| formula | symmetry | theory | remark | result |
|---|---|---|---|---|
| barium strontium titanium oxide BaSrTi2O6 | Fm-3m, no. 225 | LAK | doubtful | harmonic mean of the directional hole effective masses 1.165 m_0 |
| ZrSiC2 | R3m, no. 160 | DFT (PBE) | doubtful: it includes the strain energy of another functional's geometry | heat of formation 0.00 eV/atom |